Calculated properties

Task: estimate the HSE result for cubic CaMg3Se4 (Pm-3m) (remark: doubtful: it includes the strain energy of another functional's geometry).
Answer: alloy formation enthalpy from the Fm-3m parent compounds MgSe and CaSe 58.49 meV atom⁻¹

Q: What does LDA give for cubic Ca3MgSe4 (Pm-3m) (remark: doubtful: it includes the strain energy of another functional's geometry)?
A: The alloy formation enthalpy from the Fm-3m parent compounds MgSe and CaSe is 37.26 meV atom⁻¹.